First-principles data

| Crystal | Case | Theory | Remark | Molecular adsorption energy, E(surface + molecule) − E(surface) − E(molecule) [eV] |
|---|---|---|---|---|
| non-crystalline HfO2 with 6.7 surface OH groups per square nanometer | MoO2Cl2 adsorbed on a full inhibitor layer of butylphosphonic acid (bound by BuPO3H2 + OH* → PC4H10O3* + H2O; 3.3 per nm²), supercell area of 1.19 nm² | HSE06-D3(BJ)//r²SCAN+rVV10 | not checked against measurements; includes a rearrangement of the surface; one patch of a glass that a learned potential made; the reference layer relaxed to a lower form | -0.82 |
| non-crystalline Al2O3 with 7.2 surface OH groups per square nanometer | Mo(CO)6 adsorbed on a full inhibitor layer of isopropanol (bound by iPrOH + OH* → C3H7O* + H2O; 3.6 per nm²), less one molecule per cell,, supercell area of 1.11 nm² | ωB97M-V//r²SCAN+rVV10 | not checked against measurements; one patch of a glass that a learned potential made; the slab has a lower form | -0.77 |